Simulation summary

| Crystal | Case | Theory | Remark | log10 of the equilibrium site occupancy (fraction of sites) by the intact molecule at 250 °C, neglecting reactions |
|---|---|---|---|---|
| a-SiO₂ (4.1 OH/nm²) | dimethylbis(methylcyclopentadienyl)hafnium adsorbed on a full inhibitor layer of acetic acid (bound by AcOH + OH* → C2H3O2* + H2O; 3.4 per nm²), less one molecule per cell,, at a gas pressure of 10 Pa, in a 1.45 nm² simulation cell | transition-state theory on rev-vdW-DF2//r2SCAN+rVV10 | not checked against measurements; one patch of a glass that a learned potential made; the slab has a lower form; with estimated vibrations | -8.5 |